First-principles data

When trigonal NiIrGa3 (P3m1) is calculated with r²SCAN, the modulus of rigidity (G) is 63 GPa and the Young modulus is 168 GPa. We ran r²SCAN on monoclinic BeSiAsP (Cc) and found that its modulus of rigidity (G) is 70 GPa and its Young modulus is 168 GPa. When tetragonal Zr2Se (P4/nmm) is calculated with r2SCAN+rVV10, the modulus of rigidity (G) is 49 GPa and the Young modulus is 126 GPa. When Co2AlP (P4/mmm) is calculated with r²SCAN, the modulus of rigidity (G) is 74 GPa and the Young modulus is 192 GPa. We ran r²SCAN on triclinic Ca11MgGa8Al3Si12AsN36 (P1) and found that its modulus of rigidity (G) is 88 GPa and its Young modulus is 226 GPa. When monoclinic PaOI3 (C2/m) is calculated with r2SCAN+rVV10, the modulus of rigidity (G) is 8 GPa and the Young modulus is 22 GPa. When monoclinic UB6O12 (Pc) is calculated with r²SCAN, the modulus of rigidity (G) is 22 GPa and the Young modulus is 56 GPa. When triclinic Sr5Ru8O24(O2)2 (P-1) is calculated with r²SCAN, the modulus of rigidity (G) is 27 GPa and the Young modulus is 73 GPa. When monoclinic Li4Lu5Zr10N20 (C2/m) is calculated with GGA-PBEsol, the modulus of rigidity (G) is 78 GPa and the Young modulus is 197 GPa. We ran r²SCAN on Ca2AuC6 (P-3m1) and found that its modulus of rigidity (G) is 73 GPa and its Young modulus is 180 GPa. When Li2ZrO3 (C2/c) is calculated with r²SCAN, the modulus of rigidity (G) is 52 GPa and the Young modulus is 133 GPa. When cubic Sc3ZrP4 (Pm-3m) is calculated with r²SCAN, the modulus of rigidity (G) is 79 GPa and the Young modulus is 192 GPa. When rhombohedral CoHfO3 (R-3) is calculated with r2SCAN+U, the modulus of rigidity (G) is 62 GPa and the Young modulus is 167 GPa. We ran r²SCAN on monoclinic LiCuO2 (P21/c) and found that its modulus of rigidity (G) is 61 GPa and its Young modulus is 149 GPa. We ran r2SCAN+rVV10 on monoclinic ScSb3Se6 (P21/c) and found that its modulus of rigidity (G) is 13 GPa and its Young modulus is 35 GPa. We ran r2SCAN+rVV10 on RbLa4Sb3S2 (R3m) and found that its modulus of rigidity (G) is 22 GPa and its Young modulus is 56 GPa. We ran r²SCAN on orthorhombic BiScO4 (Cmmm) and found that its modulus of rigidity (G) is 79 GPa and its Young modulus is 205 GPa. When cubic CaMgS2 (Fd-3m) is calculated with r2SCAN+rVV10, the modulus of rigidity (G) is 47 GPa and the Young modulus is 115 GPa. When tetragonal Tl2CdSiS4 (I-42m) is calculated with r²SCAN, the modulus of rigidity (G) is 11 GPa and the Young modulus is 30 GPa. We ran r²SCAN on rhombohedral Na3Y4AgSe6S2 (R-3m) and found that its modulus of rigidity (G) is 27 GPa and its Young modulus is 67 GPa. When monoclinic CaGeB2O6 (C2/c) is calculated with r²SCAN, the modulus of rigidity (G) is 136 GPa and the Young modulus is 335 GPa. We ran r2SCAN+U+rVV10 on rhombohedral AgFe(CO3)(SeO3) (R3) and found that its modulus of rigidity (G) is 35 GPa and its Young modulus is 94 GPa. We ran r²SCAN on tetragonal cerium(IV) germanate (CeGeO4) (I41/a) and found that its modulus of rigidity (G) is 66 GPa and its Young modulus is 177 GPa. We ran r²SCAN on rhombohedral LiNi8Si8Te8 (R-3m) and found that its modulus of rigidity (G) is 24 GPa and its Young modulus is 62 GPa.